We ran DFT-PBEsol on La$_{3}$Ge (Pm-3m, No. 221) and found that its calculated density is 7.355 g/cm^3, its mean distance to the closest neighbouring atom is 3.393 Å, its a is 4.798 Å and its mean Ge-site bond distance (CN = 12) is 3.393 Å.
We ran DFT-PBEsol on Co$_{5}$Ni (P4/mmm, No. 123) and found that its calculated density is 9.399 g/cm^3, its mean distance to the closest neighbouring atom is 2.443 Å, its a is 2.448 Å, its c lattice constant is 10.41 Å and its mean Co-site bond distance (CN = 12) is 2.449 Å.
When RhAl (Cmme, No. 67) is calculated with DFT-r2SCAN, the calculated density is 7.827 g/cm^3, the mean distance to the closest neighbouring atom is 2.551 Å, the a is 5.391 Å, the cell length b is 7.910 Å, the c lattice constant is 5.170 Å and the mean Rh-site bond distance (CN = 12) is 2.722 Å. In experiments on RhAl (Pm-3m), the density is 8.1 g/cm³ (X-ray).
When NbTa$_{2}$VC$_{2}$ (Pm, No. 6) is calculated with DFT-r2SCAN, the calculated density is 11.11 g/cm^3, the mean distance to the closest neighbouring atom is 2.121 Å, the a is 4.866 Å, the cell length b is 3.073 Å, the c lattice constant is 5.295 Å and the ∠(a, c) of the conventional cell is 90.56 °.
We ran DFT-r2SCAN on Al$_{4}$P$_{3}$N (R3m, No. 160) and found that its calculated density is 2.499 g/cm^3, its mean distance to the closest neighbouring atom is 2.187 Å, its a is 3.686 Å, its c lattice constant is 36.40 Å and its mean N-site bond distance (CN = 4) is 2.112 Å.
We ran DFT-r2SCAN on Y$_{3}$InN (Pm-3m, No. 221) ((001) plane strained biaxially by +0.75%) and found that its calculated density is 5.835 g/cm^3, its mean distance to the closest neighbouring atom is 2.609 Å, its minimum first-shell distance around Y is 2.396 Å, its maximum distance from Y to its first-shell neighbors is 2.423 Å and its relative change in the (001) interplanar spacing is -0.358 %.
We ran DFT-r2SCAN on CdMgSSe (P-4m2, No. 115) and found that its calculated density is 4.004 g/cm^3, its mean distance to the closest neighbouring atom is 2.525 Å, its a is 4.188 Å, its c lattice constant is 11.72 Å and its mean Mg-site bond distance (CN = 4) is 2.515 Å.
We ran DFT-r2SCAN on rock salt MgSe and found that its calculated density is 4.205 g/cm^3, its mean distance to the closest neighbouring atom is 2.732 Å, its a is 5.464 Å and its shortest distance between magnesium and a neighbouring atom is 2.732 Å. Experiment gives it a density of 4.21 g/cm³ (rock salt) and a = 5.46 Å (rock salt, 300 K, X-ray diffraction).
When ZnCu$_{7}$ (Fm-3m, No. 225) is calculated with DFT-r2SCAN, the calculated density is 9.076 g/cm^3, the mean distance to the closest neighbouring atom is 2.546 Å, the a is 7.201 Å and the mean Zn-site bond distance (CN = 12) is 2.546 Å.
We ran DFT-r2SCAN on K$_{2}$Ag$_{2}$SeTe (P-6m2, No. 187) and found that its calculated density is 4.687 g/cm^3, its mean distance to the closest neighbouring atom is 2.971 Å, its a is 4.681 Å, its c lattice constant is 9.346 Å and its mean K-site bond distance (CN = 12) is 3.573 Å.
We ran DFT-r2SCAN on CdMg4S4Se (I-4m2) and found that its calculated density is 2.897 g/cm^3, its mean distance to the closest neighbouring atom is 2.476 Å, its a is 4.080 Å, its c lattice constant is 28.71 Å and its mean Mg-site bond distance (CN = 4) is 2.484 Å.
We ran DFT-r2SCAN on La6Te4SO (C2/m) and found that its calculated density is 6.538 g/cm^3, its mean distance to the closest neighbouring atom is 2.982 Å, its a is 23.49 Å, its cell length b is 4.267 Å, its c lattice constant is 7.424 Å and its ∠(a, c) of the conventional cell is 108.2 °.